First-principles data

Task: estimate the vdW-DF-cx result for orthorhombic Ir1 O3 Pb2 (Immm).
Answer: atomic volume 15 Å³/atom